Computed values

Compound; Symmetry; Theory; Density of states within about 0.2 eV of the Fermi energy [states/eV per atom]
HfPbSe₃Te; P3m1; SCAN+rVV10; 0.181